First-principles data

1. vitreous HfO2, one He atom, at the transition state in the bottleneck of one simulation cell, within a ring of 4 Hf and 4 O, centered 1.38 Å from the nearest atom of the unperturbed glass, shortest contact He···O 1.94 Å: r2SCAN+rVV10 (remark: a learned potential made the glass; bonds of the glass change) Bader effective charge of helium -0.04 e, maximum host-atom displacement 0.69 angstrom, glass strain energy 0.89 eV
2. vitreous TiO2, one He atom, at the transition state in the bottleneck of one simulation cell, within a ring of 6 Ti and 6 O, centered 1.34 Å from the nearest atom of the unperturbed glass, shortest contact He···O 2.02 Å: r2SCAN+rVV10 (remark: a learned potential made the glass; bonds of the glass change) Bader effective charge of helium -0.03 e, maximum host-atom displacement 1.21 angstrom, glass strain energy 0.86 eV
3. vitreous Nb2O5, one He atom, at the transition state in the bottleneck of one simulation cell, within a ring of 7 Nb and 7 O, centered 1.98 Å from the nearest atom of the unperturbed glass, shortest contact He···O 2.12 Å: r2SCAN+rVV10 (remark: a learned potential made the glass) Bader effective charge of helium -0.03 e, maximum host-atom displacement 0.22 angstrom, glass strain energy 0.14 eV
4. AlN [P63mc], cleavage through a sheet of interstitial He in the (10-10) plane, wurtzite structure, 1.62 He per nm² or 1 per 4 primitive cells of the plane, neutral cell, cut between atomic planes 1.79 Å apart, with Al and N outermost on both sides, with He on the relaxed surface after cleaving: DFT (r2SCAN) (remark: the guest has left the surface) q_Bader(He) 0.00 e
5. OSG network (SiCOH) of composition Si22C22O33H66 with as many CH3 groups as silicon atoms, one He atom, saddle-point configuration at one amorphous cell's bottleneck, nearest atom 1.64 Å from the bottleneck center in the gas-free matrix, minimum penetrant–matrix distance He–H 2.29 Å: r2SCAN+rVV10 (remark: the glass is a bond-switching model; the top is approximate, as no saddle converged) Bader effective charge of helium -0.02 e, maximum host-atom displacement 1.03 angstrom, glass strain energy 0.07 eV
6. InP (indium(III) phosphide) [#216], He interstitial at the (111) intrinsic stacking fault, q = 0: r2SCAN (VASP) Bader charge on He at the most stable fault site -0.1 e, minimum He–In separation for the most stable site within the fault 2.751 angstrom, Bader charge on He in the bulk-like region far from the fault -0.1 e, shortest He–In bond length far from the fault 2.627 angstrom, V_rel (far from the fault) 3.1 Å^3
7. vitreous Ta2O5, one He atom, at the transition state in the bottleneck of one simulation cell, within a ring of 5 Ta and 5 O, centered 1.88 Å from the nearest atom of the unperturbed glass, shortest contact He···O 2.15 Å: r2SCAN+rVV10 (remark: a learned potential made the glass) Bader effective charge of helium -0.03 e, maximum host-atom displacement 0.29 angstrom, glass strain energy 0.20 eV
8. SiO2 (amorphous, ordinary density, from bond switching), one He atom, energetically preferred site in one glass model, centered 3.05 Å from the nearest atom of the unperturbed network, closest approach He–O at 3.06 Å, guest at rest: r2SCAN+rVV10 (remark: the glass is a bond-switching model) Bader effective charge of helium -0.01 e, maximum host-atom displacement 0.02 angstrom, glass strain energy 0.00 eV